Calculated properties

r2SCAN+rVV10 run on amorphous SiO2 with 4.1 F per nm², etch step (*O)2SiF2 + CHF3(g) → (*O)SiF3 + *OCHF2 (CHF3 breaking the Si-O back bond), at the Si that starts bonded to F at 1.56, F at 1.58, O at 1.60 and O at 1.61 Å, whose 1.61 Å bond breaks, 1.45 nm² cell (remark: one patch of a glass that a learned potential made; one site of one small amorphous model; the surface is metastable, as it has a lower form) finished: length of the new silicon–fluorine bond in the reaction product = 1.57 Å, length of the new oxygen–carbon bond in the reaction product = 1.38 Å
r2SCAN+rVV10 run on β-Si₃N₄(0001) (F: 6.0 nm⁻², NH: 6.0 nm⁻²), etch step (*N)2(*NH)SiF + CHF3(g) → (*N)2SiF2···*NH(CHF2) (CHF3 adding across the Si-N back bond (to *NH)), simulation cell of 1.50 nm² finished: length of the new silicon–fluorine bond in the reaction product = 1.66 Å, length of the new nitrogen–carbon bond in the reaction product = 1.49 Å
r2SCAN+rVV10 run on Si(111):H (1 H per top Si), etch step (*Si)3Si• + CF4(g) → (*Si)3SiF + CF3(g) (the dangling bond taking F from CF4), simulation cell of 1.15 nm² finished: length of the new silicon–fluorine bond in the reaction product = 1.62 Å